Calculated properties

crystal & space group & system & method & remark & result \\
\hline
beta-LiSn & I41/amd & neutral Sn vacancy (site 1 of 2), 24-atom cell & DFT-PBEsol & - & near-Fermi-level density of states (DOS, window half-width ≈ 0.4 eV) 0.318 states/eV per atom \\
LaYPS & R3m & - & DFT-HSE06 & doubtful: it includes the strain energy of another functional's geometry & ΔEf -2.12 eV atom⁻¹ \\
MoNi₂ & I4/mmm & - & r2SCAN+rVV10 & - & near-Fermi-level density of states (DOS, window half-width ≈ 0.2 eV) 0.968 states/eV per atom; ⟨vF⟩ 3.370 10⁵ m/s \\
Mg₂PtGaO₆ & R3 & Ge_Ga defect, 1 of 4 replaced & DFT-HSE06 & - & near-Fermi-level density of states (DOS, window half-width ≈ 0.4 eV) 0.287 states/eV per atom \\
RhSeI & P21/m & sheet, 1 layer & SG4 & - & conduction band minimum below the vacuum level 3.98 eV \\
Cs₂LuAgCl₆ & Fm3̄m & Ag_Cs[0] defect, 40-atom cell, μi = μi(pure element) & PET-OMat-S (machine-learned potential) & - & E_form 3.96 eV \\
TaMo₃Se₇Te & P3m1 & V_Mo[0] defect (site 1 of 3), 36-atom cell, μi = μi(pure element) & r2SCAN+SOC & doubtful: it includes the strain energy of another functional's geometry & E_form 4.01 eV \\
AsP₃ & Cm & Sb_As defect, 1 of 12 replaced & HSE06+D3(BJ) & - & substitutional energy 0.31 eV \\
ScTiNi₆ & P4/mmm & - & DFT-r2SCAN & - & near-Fermi-level density of states (DOS, window half-width ≈ 0.4 eV) 0.754 states/eV per atom \\
Nb4VSn2 & R-3m & (10-11) surface, 8.0 Å film & DFT-r2SCAN & - & E_vac − EF 3.82 eV \\
Sb₆SeTe₈ & - & V_Sb[0] defect (next to 1 Se and 5 Te) in a sheet, supercell of 30 atoms & DFT-PBEsol & - & calculated occupied-unoccupied gap 0.000 eV \\
SrTaNiAs₂ & F222 & - & DFT-r2SCAN & - & bulk modulus B0 79 GPa \\